Simulation summary

## Mg5NbRh6 [Cmmm]
r2SCAN results
theoretical density: 7.73 g/cm3
signed distance to the hull of all other phases (positive above): -21 meV atom⁻¹
E_coh: 4.55 eV per atom
DOS at the Fermi level: 0.39 per eV per atom

## RuIr₂ [Immm, #71]
r2SCAN results
formation energy: -0.04 eV per atom

## Zn₂PtO₄ [Imma, #74]
r2SCAN results
bulk modulus B: 171 GPa

## MgPd3Sn [Cmcm], (151) surface
r2SCAN results
surface energy: 1.20 J/m^2

## BaPd2Al [Pmmn]
r2SCAN+rVV10, from the Fermi surface results
mean intraband plasma frequency: 4.12 eV

## Pb₂PtO₆ [P4₂/mnm, #136], (110)-oriented surface
r2SCAN results
vacuum work function: 6.68 eV

## ordered Mg₀.₈Cd₀.₂Se [Cmc2₁, #36]
r2SCAN+rVV10 results
formation energy: -1.31 eV per atom

## La₃Sn₇ [Cmmm, #65]
r2SCAN, for the best-conducting or the mean polarisation results
first plasmon energy Ep (best-conducting or mean polarisation): 13.27 eV